Simulation summary

According to r²SCAN, Cu2SiSeTe2 (Cmc21, No. 36) has a unit cell dimension a of 12.33 Å, a unit-cell edge length b of 7.024 Å, a c-axis lattice parameter of 6.693 Å, a mass per unit volume of 5.608 g cm⁻³, a mean nearest-neighbour distance of 2.431 Å and a minimum interatomic distance of 2.376 Å.

At the r²SCAN level, the point defect Fe(Rh) in Rh-In-Bi compound RhInBi (F-43m, No. 216) (1 out of 8) shows a unit cell dimension a of 6.498 Å, a mean dopant-site bond length (CN = 8) of 2.831 Å and a lattice volume change on a per-atom basis of 0.293 %.

At the r²SCAN level, the Mg-In-Ga compound Mg5In6Ga (Immm, No. 71) shows a unit cell dimension a of 4.511 Å, a unit-cell edge length b of 8.891 Å, a c-axis lattice parameter of 13.51 Å, a mass per unit volume of 5.393 g cm⁻³, a mean nearest-neighbour distance of 3.098 Å and a minimum interatomic distance of 3.054 Å.

At the r²SCAN level, the point defect Zr(Ti) in titanium palladium silicide TiPdSi (P-62m, No. 189) (1 out of 9) shows a unit cell dimension a of 6.442 Å, a c-axis lattice parameter of 3.752 Å, a mean dopant-site bond length (CN = 11) of 2.862 Å and a lattice volume change on a per-atom basis of 1.370 %.

At the r²SCAN level, the point defect In(Si) (site 1 of 2) in two-layer pseudowollastonite (CaSiO3) (C2/c, No. 15) (1 out of 6) shows a unit cell dimension a of 11.99 Å, a unit-cell edge length b of 6.808 Å, a c-axis lattice parameter of 10.69 Å, a mean dopant-site bond length (CN = 4) of 2.024 Å and a lattice volume change on a per-atom basis of 2.969 %.

At the r²SCAN level, CdHg4Se3Te2 (Imm2) shows a unit cell dimension a of 4.496 Å, a unit-cell edge length b of 4.497 Å, a c-axis lattice parameter of 31.43 Å, a mass per unit volume of 7.353 g cm⁻³, a mean nearest-neighbour distance of 2.717 Å and a minimum interatomic distance of 2.679 Å.

According to r²SCAN, the point defect O(N) (4-fold site) in rhombohedral NaN3 (1 out of 39) has a unit cell dimension a of 3.604 Å, a c-axis lattice parameter of 15.26 Å and a lattice volume change on a per-atom basis of -0.284 %.

At the PBEsol level, H substituting for N (site 2 of 3) in Hf4N3 (R3m) (16.7% H) shows a unit cell dimension a of 3.168 Å, a c-axis lattice parameter of 31.21 Å, a mean dopant-site bond length (CN = 6) of 2.251 Å and a lattice volume change on a per-atom basis of -0.015 %.

According to r²SCAN, the point defect Ag(Zn) in Sc-Pd-Ni-Zn compound Sc4Pd2NiZn (R-3m, No. 166) (1 out of 4) has a unit cell dimension a of 4.637 Å, a c-axis lattice parameter of 22.66 Å, a mean dopant-site bond length (CN = 14) of 3.058 Å and a lattice volume change on a per-atom basis of 0.474 %.

At the r²SCAN level, ordered Mg0.2Hg0.8Se0.8Te0.2 (I-4m2, No. 119) shows a unit cell dimension a of 4.418 Å, a c-axis lattice parameter of 30.79 Å, a mass per unit volume of 7.019 g cm⁻³, a mean nearest-neighbour distance of 2.672 Å and a mean Se–neighbor distance (4 nearest neighbors) of 2.665 Å.

According to r²SCAN, the point defect In(Ga) in Au-Ga-Sn compound Au2GaSn2 (Cmc21, No. 36) (1 out of 6) has a unit cell dimension a of 4.325 Å, a unit-cell edge length b of 13.10 Å, a c-axis lattice parameter of 8.606 Å, a mean dopant-site bond length (CN = 5) of 2.788 Å and a lattice volume change on a per-atom basis of 1.336 %.

At the r²SCAN level, the V-Pd compound V2Pd (Fd-3m, No. 227) shows a unit cell dimension a of 6.891 Å.

At the r²SCAN level, the palladium bismuth selenide Pd4BiSe (C2/m, No. 12) shows a unit cell dimension a of 7.391 Å, a unit-cell edge length b of 16.07 Å and a c-axis lattice parameter of 4.620 Å.

According to r²SCAN, the point defect Sn(Ge) in Sc4Ge2O (I4/mmm, No. 139) (1 out of 10) has a unit cell dimension a of 4.157 Å, a c-axis lattice parameter of 14.84 Å, a mean dopant-site bond length (CN = 9) of 3.028 Å and a lattice volume change on a per-atom basis of 1.245 %.

According to PBEsol, the Fe-Pt-Ni compound Fe2Pt2Ni3 (I4/mmm, No. 139) has a unit cell dimension a of 2.631 Å, a c-axis lattice parameter of 24.64 Å, a mass per unit volume of 13.20 g cm⁻³, a mean nearest-neighbour distance of 2.523 Å and a minimum interatomic distance of 2.425 Å.

According to r²SCAN, the point defect Sn(In) (site 1 of 3) in Ti-Ta-In compound Ti6TaIn5 (Cmmm, No. 65) (6.67% Sn doping) has a unit cell dimension a of 4.292 Å, a unit-cell edge length b of 13.08 Å, a c-axis lattice parameter of 8.004 Å, a mean dopant-site bond length (CN = 12) of 3.007 Å and a lattice volume change on a per-atom basis of 0.114 %.